DFT results

| formula | case | method | remark | closest phosphorus–magnesium distance, charge state -3 [Å] |
|---|---|---|---|---|
| MgO | phosphorus interstitial (P_i) | DD-RSH-CAM | the guest may have taken a host atom's site; this charge state isn't settled | 2.28 |